{"formula": "diamond cubic Si", "sg": "Fd-3m", "case": "Au_Si-In_Si associate, charge -1, spin 1/2, about Cs symmetry, nucleus: Si with 4 Si at 2.36 Å, 3.82 Å from the atom with the most spin, mean of 2 alike", "xc": "PBEsol on HSE06 geometries", "remark": "the isotropic part lacks core polarization", "isotropic ²⁹Si hyperfine coupling a [MHz]": -20.6, "axial ²⁹Si hyperfine coupling b (A∥ = a + 2b) [MHz]": -3.50}
{"formula": "4H-SiC", "case": "Ga_Si-Si_C associate, 4H polytype, charge 0, spin 1/2, on the hexagonal site of Si and the quasi-cubic site of C, about Cs symmetry, nucleus: Si with 3 Si at 2.15 to 2.16 Å and 1 Ga at 2.29 Å, part of the defect and with the most spin", "xc": "DD-PBE0 on HSE06 geometries", "remark": "the isotropic part lacks core polarization", "isotropic ²⁹Si hyperfine coupling a [MHz]": -38.9, "axial ²⁹Si hyperfine coupling b (A∥ = a + 2b) [MHz]": -53.9}